At the r2SCAN+rVV10 level, F substituting for O at the head-to-tail 90° (101) domain wall in tetragonal PbTiO₃ (charge +1, defect at (0.5, 0.5, 0) of the non-polar parent's cell, one defect per 89 Å² of wall) (remark: not checked against measurements; a lower bound) shows a pristine-wall migration barrier for the same area of wall of 0.043 eV.

According to B3LYP-D4/C-PCM, the second transition state in the aqueous cleavage of the Ge-H bond of Ge(OH)3-H by HF (3 further explicit waters, etchant at 1 mol/L, associative path; at this point: Ge-H breaks and H transfer) has a Ge–H distance to the leaving group of 1.858 Å and an imaginary frequency magnitude of 389 1/cm.

At the r2SCAN+rVV10 level, a C atom (bonded to H, C and N; 4.3 Å above the adsorbate-free surface's top heavy atom) of intact adsorbed imidazole on bare Cu(111) (coverage 1.14 per nm²) shows a C-H bond distance of 1.08 Å, a bond length d(C-C) of 1.36 Å and a C-N bond distance of 1.38 Å.

At the DD-PBE0 on HSE06 geometries level, a Zn antisite on the In site (Zn_{In}) in InGaZnO₄ (No. 10) (Ga and Zn ordered in rows, charge +1, spin 1, on the In site with 6 O at a mean 2.19 Å, about Cs symmetry, nucleus: In with 6 O at 2.15 to 2.24 Å, 2.24 Å from the atom with the most spin, mean of 2 alike) (remark: the isotropic part lacks core polarization) shows an isotropic hyperfine coupling constant a_iso for ¹¹⁵In of -28.4 MHz and a ¹¹⁵In dipolar hyperfine coupling T (A∥ = A_iso + 2T) of -0.61 MHz.

At the ωB97M-V//ωB97X-D3(BJ) level, the gas-phase dissociation Ga(O2CH)3⁻ (rearranged) → Ga(O2CH)2 + O2CH⁻ (remark: not checked against measurements) shows an energy of dissociation at 0 K of 2.09 eV.

According to HSE06 (relaxed in HSE06), the nitrogen-on-oxygen substitutional defect in amorphous indium-gallium-zinc oxide (In:Ga:Zn molar ratio of 5:1:3) (at an O site originally bonded to Ga at 1.88 Å, In at 2.16 Å, In at 2.18 Å, In at 2.23 Å) (remark: a learned potential made the glass; not checked against measurements, and a related check on crystals missed; one site in one model) has a reaction energy E_r for occupying the vacant O site from ½N₂ (charge state going from 0 to -1, electron chemical potential at the CBM, negative if downhill) of 1.24 eV and a reaction energy E_r for occupying the vacant O site from ½N₂ (charge state going from +2 to -1, electron chemical potential at the CBM, negative if downhill) of 2.00 eV.

At the PBE0-D3(BJ) on r2SCAN+rVV10 geometries level, one Kr atom in Si₄₄N₆₂H₂₆ model of a-SiN:H with 20% hydrogen content (at one cell's bottleneck, in a ring of 6 Si and 6 N atoms, centred 0.92 Å from the nearest atom of the undisturbed glass, closest contact Kr to H 2.26 Å) (remark: not checked against measurements; the glass is a bond-switching model) shows a bottleneck energy of the easiest permeation path through the glass, relative to the permeant in vacuum of 4.87 eV and an E_a for diffusion (highest transition state on the easiest route through the glass vs. the most stable site) of 5.29 eV.

At the r2SCAN+rVV10 level, an O atom (in CH3O3S, which has no bond to the surface; bonded to S; accepting an H bond from O; one of 3 alike) of reacted MeSO3H (split into CH3O3S (with no bond to the surface) and H (on O)) on O-terminated TiN(111) (1 ML of O on the sites of the next N layer, with H on one third of the O atoms) (coverage 1.08 per nm²) (remark: an idealized termination; other products may be lower) shows an O-S bond distance of 1.46 Å, a H···A hydrogen-bond length (accepted from O) of 1.76 Å and a z coordinate relative to the highest non-hydrogen atom of the slab without adsorbate of 2.4 Å.

According to LAK on r2SCAN geometries, the 42 Zn atoms in amorphous In-Ga-Zn oxide (In:Ga:Zn = 1:3:6) (defect-free, quenched sample 3) (remark: such values missed their lab check; a learned potential made the glass) has a ⁶⁷Zn C_Q magnitude averaged over all sites of 25.0 MHz, a mean absolute ⁶⁷Zn quadrupolar coupling constant C_Q over the 36 sites coordinated by 4 O atoms of 22.7 MHz and a mean absolute ⁶⁷Zn quadrupolar coupling constant C_Q over the 4 sites coordinated by 5 O atoms of 28.8 MHz.

According to ωB97M-V/C-PCM//B3LYP-D4, Hf silicate Hf-O bond cleavage by HF (HfF₃-OSi(OH)₃ cluster, water as solvent) (3 further explicit waters, etchant at 1 mol/L, a path on which the metal first binds the new group) (remark: this method missed its lab check; includes the metal's uptake of water; the metal may hold too few waters; forms with a further bridge, which can be much lower, were left out) has a Gibbs energy change ΔG for forming the prereaction complex from the separated reactants at 25 °C of -110.8 kJ mol⁻¹, a ΔG_TS1 relative to the sum of the isolated reactants (Hf–F bond making, T = 25 °C) of -78.8 kJ mol⁻¹, a Gibbs free energy of the first intermediate (bond intact, new non-water ligand on the metal) relative to the separated reactants at 25 °C of -79.9 kJ mol⁻¹, a Gibbs free energy of the second intermediate (bond intact, new non-water ligand on the metal) relative to the separated reactants at 25 °C of -115.5 kJ mol⁻¹, a G_rel of intermediate 3 (bond intact, new non-H2O ligand on metal, zero at separated reactants, 25 °C) of -123.8 kJ mol⁻¹ and a Gibbs free energy of the fourth transition state (Hf-O bond cleavage) relative to the separated reactants at 25 °C of -108.6 kJ mol⁻¹.

At the RPBE//rev-vdW-DF2 level, Ta(CH₂)(CH₃)(ads) → Ta(CH₃)(ads) + CH₂(ads) on Al₃Ta(110) with Al termination (remark: the saddle has no imaginary mode on a rigid slab) shows a forward activation barrier from the adsorbed reactant of 0.90 eV.

At the LAK on r2SCAN geometries level, 3C-SiC:As (F-43m, [As] = 1.5×10²¹ cm⁻³, 3.12% of Si sites) (periodic array of neutral dopants, at the undoped r2SCAN lattice, no spin-orbit coupling) (remark: the same calculation in HSE06 missed its lab check) shows a calculated dopant-induced band-gap change ΔE_g between host-derived band edges of -0.039 eV.